Simulation summary

Formula  Symmetry  Method  Result  lab value
beta-gallium(III) selenide  -  r2SCAN+rVV10  a-axis lattice thermal conductivity at room temperature (r2SCAN, phonon BTE) 5.61 W/m-K; lattice contribution to the thermal conductivity along b at room temperature (Boltzmann transport, r2SCAN meta-GGA) 4.29 W/m-K; κph ∥ c (300 K, BTE, r2SCAN) 6.15 W/m-K; phonon mean free path at 50% cumulative lattice thermal conductivity at room temperature (BTE, r2SCAN) 74.1 nm; average lattice thermal conductivity κL at room temperature without isotope scattering (Boltzmann transport equation, r2SCAN) 5.35 W/m-K; 4-phonon to total scattering rate ratio for heat-carrying modes (phonon BTE, r2SCAN, 300 K) 9.7 %  Ga2Se3 (phase not stated): thermal conductivity 0.5 W/(m K) (298 K); Ga2Se3 (α, F-43m): thermal conductivity 0.51 W/(m K) (300 K)
Al2(CN2)3  R-3c  HSE06  volume 10.7 Å^3/atom  -
Pb5ZrTi4O15  Cmm2  r2SCAN+rVV10  bulk modulus 106 GPa  -
RbZn(SO4)Cl  P21/c  AMSET without the carriers' screening of phonons (r2SCAN's bands fitted to HSE06's, with spin-orbit coupling)  electron mobility at 900 K (AMSET) 3 cm²/Vs; maximum n-type power factor at 900 K (AMSET) 1.4 μW/(cm K²); S (AMSET, ne = 10¹⁹ cm⁻³, T = 900 K) -355 uV/K; peak n-type ZT at 900 K with an assumed lattice thermal conductivity 0.11; second-best-axis μn at 900 K computed with AMSET 3 cm²/Vs; inverse electron lifetime due to polar phonons in the impurity-free crystal at 900 K 1057.3 per ps  -